bare, unpassivated amorphous InGaZnO4, surface Ga atom (bonded to 4 O; 2.5 Å below the surface's top heavy atom)
functional: HSE06 ΔSCF on r2SCAN+rVV10 geometries
remark: its lab check passed, but had no case like this; one small patch, and a learned potential made the glass; its calibration, in a metal, may not carry over
Ga 2p3/2 ionization potential (IP, relative to vacuum, aligned to one experimental line): 1122.81 eV